Calculated properties

Compound & Space group & Method & TASK-calculated energy separation between the lowest direct gap and the fundamental gap [eV] \\
\hline
MgCd2ZnTe4 & I-4 & TASK & 0.00 \\
AgCd2GaS4 & Pmn21 & TASK & 0.00 \\